Computed values

Si(100)-(2×1) surface with every dimer terminated by one H per atom, loaded with 3.4 HF/nm², 1.18 nm² surface cell | r2SCAN+rVV10 (remark: a rebuilt layer, which a real surface needn't reach; from a provisional projection) | ICOHP(H-Si), mean for added H bonded to 1 Si -6.03 eV | average covalent bond order ICOBI between H and Si for newly added H bonded to 1 Si 0.92